Simulation summary

Q: What does DFT (PBEsol) give for Hf2SnGeO8 (Immm) (at 7.5 GPa) (remark: without LO-TO splitting)?
A: The highest phonon wavenumber at q = 0 (without LO–TO splitting) is 819 cm⁻¹.

Task: estimate the DFT (PBE) result for Pb2HfTiO6 (P4mm) (remark: without LO-TO splitting).
Answer: highest phonon wavenumber at q = 0 (without LO–TO splitting) 762 cm⁻¹

Q: What does MACE-MPA-0 (machine-learned potential) give for ZrW2 (Fd-3m) (-3.6% biaxial strain in the (001) plane) (remark: without LO-TO splitting)?
A: The highest phonon wavenumber at q = 0 (without LO–TO splitting) is 211 cm⁻¹.

Task: estimate the rev-vdW-DF2 result for WMoSTe₃ (P3m1) (+2% biaxial strain in the (0001) plane, other dimensions held) (remark: doubtful: the k-mesh, or the interpolation on it, may be too coarse; without LO-TO splitting).
Answer: highest phonon wavenumber at q = 0 (without LO–TO splitting) 374 cm⁻¹

Task: estimate the DFT (PBEsol) result for Mg₃ZnO₄ (magnesium zinc oxide) (Cmmm) (-1.6% uniaxial strain along [010]) (remark: without LO-TO splitting).
Answer: highest phonon wavenumber at q = 0 (without LO–TO splitting) 557 cm⁻¹

Q: What does GFN1-xTB (tight binding) give for Ga₄P₂AsSb (P-42m) (remark: without LO-TO splitting)?
A: The highest phonon wavenumber at q = 0 (without LO–TO splitting) is 287 cm⁻¹.

Task: estimate the DFT (PBEsol) result for tantalum carbide (P6₃/mmc) (remark: without LO-TO splitting).
Answer: highest phonon wavenumber at q = 0 (without LO–TO splitting) 713 cm⁻¹

Q: What does PET-MAD-S 1.6 (machine-learned potential) give for Rb2LiRhF6 (P-3m1) (remark: without LO-TO splitting)?
A: The highest phonon wavenumber at q = 0 (without LO–TO splitting) is 564 cm⁻¹.